First-principles data

Formula  Symmetry  System  Functional  Remark  Result
Cu2CdSnO4  C2/m  -1% biaxial strain in the (001) plane  PBEsol  -  lattice parameter a 11.65 Å; unit-cell parameter b 3.226 Å; lattice parameter c 5.956 Å; density 6.350 g/cc; ⟨d_NN⟩ 1.904 Å; shortest center-to-vertex distance in the O coordination polyhedron 1.818 Å
HgZnSSe  R3m, rhombohedral  -  PET-MAD-S 1.6 (machine-learned potential)  without LO-TO splitting  highest phonon wavenumber at q = 0 (without LO–TO splitting) 289 cm^-1